{"compound": "cobalt", "space_group": "Fm-3m", "system": "atomic H adsorbate on the (111)-oriented surface, fcc-hollow adsorption of H midway between close-packed steps (type B, triangular microfacet), 3-fold coordinated by terrace Co, H–H spacing 7.3 Å in the step direction, unreconstructed vicinal (332) with 11.3 Å terraces", "method": "r2SCAN+rVV10 on rescaled PBEsol geometries", "local magnetic moment on H [μB]": 0.0}